Simulation summary

Pd on C's site in C (Fd-3m) (charge +1, spin 1/2, about C3v symmetry, nucleus: C with 4 C at 1.52 to 1.54 Å, 3.64 Å from the atom with the most spin, mean of 3 alike) was studied in DD-PBE0 on HSE06 geometries, where its ¹³C Fermi contact term a equals 8.65 MHz, its dipolar part of the ¹³C hyperfine interaction, (A∥ − A_iso)/2 equals 1.42 MHz and its local spin population from Voronoi analysis equals 0.009 electrons.

Within r2SCAN on HSE06 geometries, the Sc–Be complex (Sc(Si)–Be(Si)) in 4H-silicon carbide (4H polytype, charge 0, spin 1/2, on the quasi-cubic site of Si and the quasi-cubic site of Si, about C1 symmetry, nucleus: C with 1 C at 1.50 Å, 2 Si at 1.90 to 1.91 Å and 1 Be at 1.91 Å, with the most spin) (remark: in a test radical the isotropic part was over 25% off the all-electron value) is found to have a ¹³C Fermi contact term a of 30.7 MHz and a dipolar part of the ¹³C hyperfine interaction, (A∥ − A_iso)/2 of 24.0 MHz.